Computed values

With TASK, we obtain for an O vacancy with added 2 H near the interface of amorphous SiO2 on amorphous InGaZnO4 (model 2) (0.4 Å into the amorphous SiO2 from interface 1) (remark: one site in one model; includes a wider rearrangement of the stack; the same calculation in HSE06 missed its lab check) a thermodynamic transition level ε(+2/0) relative to the valence band maximum of amorphous InGaZnO4 of 1.91 eV.
Calculations on C_O with added F near the a-Al2O3/a-InGaZnO4 interface (1.2 Å into the a-InGaZnO4 from interface 1) with TASK (remark: one site in one model; one charge is only metastable; the glass itself may hold the carrier; a nearby site is lower; a lower state of another sort isn't counted; includes a wider rearrangement of the stack; the same calculation in HSE06 missed its lab check) yield a thermodynamic transition level ε(+3/+2) relative to the valence band maximum of amorphous InGaZnO4 of 3.19 eV and a thermodynamic transition level ε(+3/+1) relative to the valence band maximum of amorphous InGaZnO4 of 2.63 eV.
Calculations on O vacancy in the vicinity of the a-InGaZnO4/a-HfO2 interface (interface 1, depth 0.0 Å into a-HfO2, CN(Hf) = 2, CN(In) = 1, CN(Zn) = 1) with TASK (remark: one site in one model; one charge is only metastable; includes a wider rearrangement of the stack; not converged with the cell's size; a lower structure may be missing; the same calculation in HSE06 missed its lab check) yield a thermodynamic transition level ε(+2/+1) relative to the valence band maximum of amorphous InGaZnO4 of 3.26 eV and a thermodynamic transition level ε(+2/0) relative to the valence band maximum of amorphous InGaZnO4 of 2.63 eV.